Computed values

* CaHgO2 (calcium mercury oxide) (P63/mmc, hexagonal): DFT (r2SCAN) (remark: without LO-TO splitting) top zone-centre optical mode 732 cm-1
* ordered Ca2Si0.5Ge0.5 (R-3m, rhombohedral): PET-OMAD-S (machine-learned potential) (remark: without LO-TO splitting) top zone-centre optical mode 225 cm-1
* Ta-Pt compound Ta7Pt (I4/mmm, tetragonal), -1% uniaxial deformation along [100]: EAM (force field) (remark: without LO-TO splitting) top zone-centre optical mode 160 cm-1
* Pd-Cu-Ga compound PdCuGa2 (P4/mmm, tetragonal): MACE-MPA-0 (machine-learned potential) (remark: without LO-TO splitting) top zone-centre optical mode 181 cm-1
* SnCO2Cl (C2/m, monoclinic): SevenNet-0 (machine-learned potential) (remark: without LO-TO splitting) top zone-centre optical mode 1597 cm-1
* KAgO2 (potassium silver oxide) (C2/c, monoclinic): DFT (r2SCAN) (remark: without LO-TO splitting) top zone-centre optical mode 596 cm-1
* KCuO (potassium copper oxide) (I4/mmm, tetragonal): DFT (PBEsol) (remark: without LO-TO splitting) top zone-centre optical mode 606 cm-1
* Sc2HfN (scandium hafnium nitride) (Immm, orthorhombic), (001) biaxial strain, ε = +2.4%: DFT (PBEsol) (remark: without LO-TO splitting) top zone-centre optical mode 497 cm-1